DFT results

formula	space group	functional	atomic volume [Å3/atom]
ZrIrSb	P-42m	DFT (r2SCAN)	21.7